DFT results

CoNi$_{5}$ (space group P4/mmm) / r²SCAN / volume: 11 Å³/atom